transition-state theory on r2SCAN+rVV10 gives the reaction AsH3(g) → AsH2* + H* (dissociative adsorption) at the two atoms of one dimer (bare Si and bare Si) on 2×1-reconstructed clean Si(001) (lateral cell area of 2.36 nm²) (remark: this method missed its lab check on barriers) a log rate (base 10, s⁻¹ per free site) with the gas at 1 Torr as the initial state, at 800 °C of 4.3, a log rate (base 10, s⁻¹ per free site) with the gas at 1 Torr as the initial state, at 1000 °C of 4.1, a log10 of the surface reaction rate constant in s⁻¹, starting from the adsorbed state, at 400 °C of 8.8, a log10 of the surface reaction rate constant in s⁻¹, starting from the adsorbed state, at 600 °C of 9.7, a log10 of the surface reaction rate constant in s⁻¹, starting from the adsorbed state, at 800 °C of 10.3 and a log10 of the surface reaction rate constant in s⁻¹, starting from the adsorbed state, at 1000 °C of 10.7.
transition-state theory on HSE06-D3(BJ)//r2SCAN+rVV10 predicts that the reaction O-H* + NbF5 → O-NbF4* + HF (first ligand exchange) on α-cristobalite SiO2(101) at a hydroxyl coverage of 4.9 nm⁻² (one OH per silanol Si) (lateral cell size 1.63 nm²) (remark: r2SCAN+rVV10 missed its lab check on barriers; the products lie above the transition state) has a lg(r/s⁻¹) per vacant site for reaction from the gas phase at 300 °C and 1 Torr of 4.2, a lg(r/s⁻¹) per vacant site for reaction from the gas phase at 400 °C and 1 Torr of 3.6, a base-10 logarithm of the forward reaction rate constant (s⁻¹) from the adsorbed complex at 100 °C of 3.3, a base-10 logarithm of the forward reaction rate constant (s⁻¹) from the adsorbed complex at 200 °C of 5.1, a base-10 logarithm of the forward reaction rate constant (s⁻¹) from the adsorbed complex at 300 °C of 6.3 and a base-10 logarithm of the forward reaction rate constant (s⁻¹) from the adsorbed complex at 400 °C of 7.1.